{"compound": "InGaZnO₄ (amorphous, low density, 4.75 g/cm³)", "system": "Ga atom (bonded to 5 O; to 4 O without the defect; 3.59 Å from the defect) at interstitial H (charge -1; as H on metal; nearest metals In at 1.9 Å, In at 1.9 Å, Ga at 3.2 Å, Ga at 3.2 Å and Zn at 3.3 Å)", "method": "r2SCAN", "remark": "not checked against measurements; a learned potential made the glass; usually not the lowest form at this charge; includes a lasting rearrangement of the glass; without the cell's charged background, about 0.2 eV higher per unit of positive charge; with the core hole its sign may differ", "initial-state Ga 1s binding-energy shift (relative to its element's mean in the defect-free film) [eV]": -0.46, "initial-state Ga 1s binding-energy shift (relative to the same atom without the defect) [eV]": -0.51}